Computed values

| compound | symmetry | functional | remark | result |
|---|---|---|---|---|
| Cu2MgSiSeS3 | Cm | HSE06 | - | calculated Eg (direct) 2.69 eV; calculated band gap in the presence of spin-orbit coupling 2.68 eV |
| Tm2(SO4)3 | Pbcn | HSE06 | 4f levels left out | calculated Eg (direct) 7.83 eV |